Simulation summary

| Crystal | Case | Theory | Remark | log10(sr) at 300 °C, with sr the reactive sticking coefficient without blocking by the layer |
|---|---|---|---|---|
| H loss from adsorbed NH3 to give NH2* and H* on Mo(110) after preadsorption of 2.3 C5H5 per nm² | 1.75 nm² cell | harmonic transition-state theory on RPBE//rev-vdW-DF2 | any barrier to entering the layer is left out | -7.8 |
| N2H4* dissociation into NH2NH* + H* on the Ru(0001) surface at an acac coverage of 1.9 nm⁻² | 1.59 nm² cell, acac: acetylacetonate | harmonic transition-state theory on rev-vdW-DF2 | this method missed its lab check on clean surfaces' barriers; the barrier may be far too high, as the path may not begin at the reactant's lowest pose; any barrier to entering the layer is left out | 0.0 |